DFT results

AuPt5 in C2/m, at 16 GPa by DFT-r2SCAN => θ_D from the mean sound velocity 244.1 K